| formula | case | theory | remark | initial-state Ga 1s core-level binding energy shift relative to the Ga average in the defect-free film [eV] | defect-induced initial-state shift in the Ga 1s binding energy of the same atom [eV] |
|---|---|---|---|---|---|
| amorphous 1:4:1 indium-gallium-zinc oxide | Ga atom (bonded to 4 O; 1.72 Å from the defect) at an O vacancy (charge +2; the missing O was bonded to 1 In and 2 Ga; nearest metals Ga at 1.7 Å, Ga at 2.1 Å, In at 2.8 Å, Zn at 3.0 Å and Ga at 3.4 Å) | r2SCAN | not checked against measurements; a learned potential made the glass; without the cell's charged background, about 0.2 eV higher per unit of positive charge; with the core hole its sign may differ | 0.16 | -0.04 |
| amorphous Ga-Zn oxide (Ga:Zn = 1:2) | Ga atom (bonded to 4 O; 3.24 Å from the defect) at an O vacancy holding one H (charge -1; as H on metal; the missing O was bonded to 2 Ga and 1 Zn; nearest metals Zn at 1.6 Å, Ga at 1.8 Å, Zn at 3.0 Å, Ga at 3.2 Å and Zn at 3.3 Å) | r2SCAN | not checked against measurements; a learned potential made the glass; metals trap two of the electrons, and in HSE06 such forms are almost never as stable as charge +1; without the cell's charged background, about 0.2 eV higher per unit of positive charge; with the core hole its sign may differ | 0.06 | -0.20 |